DFT results

PbSi3Ge4 in No. 160 by PBEsol => average DOS within approximately ±0.2 eV of the Fermi level 0.159 states/eV per atom
NiTa7 in No. 123 by SOGGA => average DOS within approximately ±0.2 eV of the Fermi level 0.671 states/eV per atom